First-principles data

Task: estimate the GFN1-xTB (tight binding) result for tetragonal SnSi in I-4m2.
Answer: mixing energy relative to Sn and Si in the I41/amd structure 72.40 meV/atom